When monoclinic PtRuNi2Ge4 (platinum ruthenium nickel germanide) [No. 6] is calculated with PBE, the heat of formation is -0.33 eV per atom. We ran r2SCAN on orthorhombic indium(I) bromide [No. 63] and found that its heat of formation is -0.86 eV per atom. In experiments on it, the formation enthalpy is -175.3 kJ/mol (298.15 K). When an isolated sheet of tungsten disulfide (bilayer, 180° twist, S above a hollow site) is calculated with HSE06, the CBM depth below vacuum is 3.65 eV. We ran rev-vdW-DF2 on an isolated sheet of PbSrPI (bilayer, parallel stacking, Pb over I) (remark: doubtful) and found that its work function is 6.20 eV. When tetragonal Ru-Ir-Co-Ni compound Ru4Ir2CoNi [No. 123] (1/1 superlattice) is calculated with r2SCAN (remark: doubtful: it includes the strain energy of another functional's geometry), the heat of formation is 0.13 eV per atom. When trigonal Lu2Au2SnGe (lutetium gold tin germanide) [No. 156] (2/2 superlattice) is calculated with LDA, the density of states within about 0.4 eV of the Fermi energy is 0.171 states/eV per atom. We ran HSE06 on an isolated sheet of InBiSeTe2 and found that its calculated band gap is 1.19 eV. We ran LDA on monoclinic GaAlIn2P2As2 [No. 6] (3/3 superlattice) and found that its harmonic mean of the directional hole effective masses is 0.119 m0. We ran EAM (force field) on orthorhombic Ta-Mo compound TaMo2 [No. 69] and found that its average volume per atom is 16.3 Å3/atom. When a sheet of GaSe is calculated with r2SCAN, the E_vac − E_VBM is 6.14 eV. When orthorhombic NiPdGeSi [No. 25] is calculated with PBEsol, the average volume per atom is 13.4 Å3/atom. When trigonal In6N2P2SbAs [No. 156] (1/1 superlattice) is calculated with r2SCAN (remark: doubtful: it includes the strain energy of another functional's geometry), the heat of formation is -0.03 eV per atom. When tetragonal Ba2TiRuO6 (barium titanium ruthenium oxide) [No. 123] is calculated with PBEsol (remark: doubtful: it includes the strain energy of another functional's geometry), the heat of formation is -2.54 eV per atom. We ran PBE+D3(BJ) on an isolated sheet of CdSc2Se4 (cadmium scandium selenide) (double layer, interlayer rotation 180°, Se at the Sc top site) (remark: doubtful) and found that its E_vac − E_VBM is 5.20 eV. We ran PBEsol on orthorhombic Ti-Al-W compound TiAlW4 [No. 67] (2/2 superlattice) and found that its D_calc is 14.46 g/cm3, its nearest-neighbor distance averaged over all atoms is 2.693 Å, its lattice parameter along the a axis is 3.151 Å, its b-axis lattice constant is 4.482 Å, its c lattice constant is 26.35 Å and its Ti–neighbour distance averaged over the 8 closest atoms is 2.737 Å. When triclinic Co-Ir-Ni-Cu compound Co2Ir2NiCu3 [No. 1] (2/2 superlattice) is calculated with PBE, the magnetic moment is 0.55 μB per atom.